GaMe3 adsorbed on amorphous SiO2 with 2.1 OSiMe3 and 2.1 OH per nm², molecular adsorption, coverage 0.69 nm⁻²; r²SCAN+rVV10 (remark: not checked against measurements; distant slab atoms move, so it may depend on the cell's size; one small patch, and a learned potential made the glass; the surface is metastable, as it has a lower form); E$_{ads}$ (negative for stable adsorption) -0.79 eV
C$_{2}$H$_{6}$/m-HfO$_{2}$(-111) adsorption system, fluorinated surface with 18.3 fluorine atoms/nm², molecular adsorption, coverage 0.76 nm⁻²; ωB97M-V//r²SCAN+rVV10 (remark: not checked against measurements; the surface is metastable, as it has a lower form); E$_{ads}$ (negative for stable adsorption) -0.29 eV
SiF$_{3}$I on Si-terminated C54-TiSi$_{2}$(111); RPBE//rev-vdW-DF2 (remark: the same calculation in rev-vdW-DF2 missed its lab check); adsorption energy (negative values indicate binding) 0.16 eV; formation energy with HF(g), SiH$_{4}$(g), HI(g) and H$_{2}$(g) as reference species -3.82 eV
H2S adsorbed on Si(111), with one H on each top Si atom, coverage 0.87 per nm², intact; RPBE-D3//r²SCAN+rVV10 (remark: not checked against measurements); E$_{ads}$ (negative for stable adsorption) -0.14 eV
atomic H adsorbed on fluorinated anatase TiO2(101), with 5.2 terminal F and 5.2 bridging F per nm², adsorbate surface density 0.86 × 10¹⁸ m⁻²; rev-vdW-DF2//r²SCAN+rVV10 (remark: not checked against measurements; a self-trapped state could be lower; the gap nearly closes, so it's sensitive to the cell and method); E$_{ads}$ (negative for stable adsorption) -2.36 eV; adsorption energy per half H$_{2}$ molecule consumed, free H$_{2}$ as reference 0.07 eV
hydroxylated α-Al$_{2}$O$_{3}$(0001) (15.3 bridging OH per nm²) with adsorbed Br$_{2}$, molecular adsorption, coverage 0.73 nm⁻²; RPBE-D3//r²SCAN+rVV10 (remark: not checked against measurements); E$_{ads}$ (negative for stable adsorption) -0.76 eV
adsorbed SiH$_{2}$ on bare Rh(111), molecular adsorption, coverage 1.01 nm⁻²; vdW-DF2 (remark: the same calculation in r2SCAN+rVV10 missed its lab check; partly dissociated, with a bond stretched by over 18%; at best metastable, as a reacted form is lower in r2SCAN+rVV10); E$_{ads}$ (negative for stable adsorption) -3.11 eV
Co(Me-amd)2 adsorbed on Si-terminated CoSi2(111), Me-amd: N,N'-dimethylacetamidinate; rev-vdW-DF2 (remark: this method missed its lab check); adsorption energy (negative values indicate binding) -4.10 eV; energy of formation from Co(s), CH$_{4}$(g), NH$_{3}$(g) and H$_{2}$(g) 6.54 eV
SiH(NMe2)3 adsorbed on hydroxylated wurtzite ZnO(10-10), with 3.0 terminal OH, 3.0 bridging OH and 3.0 H2O per nm², molecular adsorption, coverage 0.75 nm⁻²; rev-vdW-DF2//r²SCAN+rVV10 (remark: not checked against measurements); E$_{ads}$ (negative for stable adsorption) -0.70 eV
Ru(tmm)(CO)3 adsorbed on Ru(10-11), tmm: trimethylenemethane; r²SCAN+rVV10//rev-vdW-DF2 (remark: the same calculation in rev-vdW-DF2 missed its lab check); adsorption energy (negative values indicate binding) -4.97 eV; energy of formation from Ru(s), CH$_{4}$(g), H$_{2}$O(g) and H$_{2}$(g) 6.57 eV
Hf(OiPr)4 adsorbed on β-Si3N4(0001) with 6.0 F and 6.0 NH per nm², molecular adsorption, coverage 0.67 nm⁻²; ωB97M-V//r²SCAN+rVV10 (remark: not checked against measurements; counts from the monomer, though the vapour can be largely dimers); E$_{ads}$ (negative for stable adsorption) -1.30 eV
(CH$_{3}$)$_{3}$CNH$_{2}$ adsorbed on Ir(111) with an F precoverage of 11.6 nm⁻², 1.03 nm² of surface per periodic cell; rev-vdW-DF2 (remark: this method missed its lab check on clean surfaces); adsorption energy (negative values indicate binding) -3.42 eV; adsorption energy difference from the bare surface (positive if weaker) -1.84 eV